First-principles data

dried amorphous SiO2, with strained, exposed Si and 1.4 free OH per nm², reaction Si3H8 → SiH2(SiH3)* + SiH3* (opening one of the surface's Si-O bonds), 1.45 nm² cell by HSE06-D3(BJ)//r2SCAN+rVV10 (remark: r2SCAN+rVV10 missed its lab check on barriers; one patch of a glass that a learned potential made; the slab has a lower form) => activation barrier (from the adsorbed state) 1.18 eV, transition-state energy (relative to the separated reactants) 0.43 eV
otherwise H-covered Si(001)-2×1, reaction GeH3* → GeH* + H2(g) (elimination from an adsorbed fragment; the group's H leaves with one of its own H atoms) at the two atoms of one dimer (Ge-GeH3 and Ge-H), 2.36 nm² cell by RPBE//r2SCAN+rVV10 (remark: not checked against measurements; a lower path may exist) => activation barrier 1.81 eV, reverse barrier (from the adsorbed products) 0.60 eV
otherwise H-terminated Si(110), reaction GeH3* + H* → GeH2* + H2(g) (elimination from an adsorbed fragment; the group's H leaves with the other site's H) at two bonded surface atoms (Si-GeH3 and Si-H), 1.25 nm² cell by HSE06-D3(BJ)//r2SCAN+rVV10 with a ωB97M-V cluster correction (remark: not checked against measurements; may be too high, as the path was followed without spin) => activation barrier 2.69 eV, overall barrier (largest rise from any state to a later one, desorption included) 2.69 eV
a-Al<sub>2</sub>O<sub>3</sub> slab with 7.2 surface OH per nm², reaction C5H10F3OSi* + H* → C5H11F3OSi at a full inhibitor layer of (dimethylamino)dimethyl(3,3,3-trifluoropropyl)silane (bound by SiMe2(C2H4CF3)(NMe2) + H* → SiC5H10F3* + C2H7N; 1.8 per nm²), 1.11 nm² cell by r2SCAN+rVV10 (remark: this method missed its lab check on layers' densities and losses; one patch of a glass that a learned potential made; the slab has a lower form) => activation barrier 1.31 eV, reaction energy (to the adsorbed products) 1.27 eV, reaction energy (to the separated products) 2.58 eV, desorption energy of the gaseous product 1.30 eV
a-HfO<sub>2</sub> slab with 6.7 surface OH per nm², reaction O-[C4H12NSi]* + Hf(MeCp)2Me2 → O-Hf(MeCp)2Me* + [C4H12NSi]Me (Hf(MeCp)2Me2 = dimethylbis(methylcyclopentadienyl)hafnium) at a full inhibitor layer of bis(dimethylamino)dimethylsilane (bound by SiMe2(NMe2)2 + H* → SiC4H12N* + C2H7N; 1.7 per nm²), 1.19 nm² cell by r2SCAN+rVV10 (remark: not checked against measurements; crowded by its periodic images; from a constrained structure, not a true saddle; one patch of a glass that a learned potential made; other bonds change too) => activation barrier (from the adsorbed state) 3.72 eV
β-Si3N4(0001) with 6.0 NH2 and 6.0 NH per nm², reaction N-SiH3* + NH3 + NH3 → N-SiH2(NH2)* + H2 + NH3 (co-reactant's ligand exchange; following N-H* + SiH3(NiPr2) → N-SiH3* + HNiPr2; the grafted Si is bonded to one NH of the surface), 1.50 nm² cell by r2SCAN+rVV10 (remark: this method missed its lab check on barriers) => activation barrier (from the adsorbed state) 1.07 eV, transition-state energy (relative to the separated reactants) 0.36 eV, reverse barrier (from the adsorbed products) 1.29 eV
clean Ge(001)-2×1, strained by +1.5% in its plane, reaction PH3(g) → PH2* + H* (dissociative adsorption) at the two atoms of one dimer (bare Ge and bare Ge), 2.64 nm² cell by HSE06-D3(BJ)//r2SCAN+rVV10 (remark: r2SCAN+rVV10 missed its lab check on barriers) => activation barrier (from the adsorbed state) 0.93 eV, transition-state energy (relative to the separated reactants) -0.19 eV, reverse barrier 1.43 eV